Experiment gives bulk Sn3N4 (γ, spinel, Fd-3m) a band gap of 1.55 eV. Within r2SCAN meta-GGA, β-tritin tetranitride(0001) surface (6.9 Å film) is found to have a calculated band gap of 0.62 eV.

Experiment gives Co (Fm-3m) a band gap of 0 eV (A1, metallic, no gap). Within revTPSS, Co (Fm-3m) is found to have a calculated band gap of 0.00 eV.